First-principles data

| Crystal | Space group | Method | Remark | Formation energy per atom [eV atom⁻¹] |
|---|---|---|---|---|
| Y2RuFeSi2 | P-4m2 | TPSS | doubtful: it includes the strain energy of another functional's geometry | -0.73 |